Calculated properties

r2SCAN shifted to the HSE06 gap run on LiEu(SO4)2 (P-4n2) finished: n_o(589 nm) = 1.73, refractive index along the c axis at 589 nm = 1.62
r2SCAN+U shifted to the HSE06 gap run on CrTiVO6 (P42nm) finished: n_o(589 nm) = 3.49, refractive index along the c axis at 589 nm = 3.45